First-principles data

| compound | case | method | remark | ionization energy [eV] |
|---|---|---|---|---|
| YAsSe2Te | sheet | HSE06 | doubtful | 7.17 |